reaction Rh(C2H4)2(acac)* → Rh(C2H4)2* + acac* on Rh(111) precovered with 10.2 O per nm², 1.57 nm² cell, acac: acetylacetonate
functional: r2SCAN+rVV10//rev-vdW-DF2
remark: the same calculation in rev-vdW-DF2 missed its lab check on clean surfaces' barriers; the energy of spin polarization is rev-vdW-DF2's; includes a transfer of charge that depends on the cell, and is probably overstated; the slab's lower magnetic state isn't used
activation barrier from the adsorbed reactant: 1.81 eV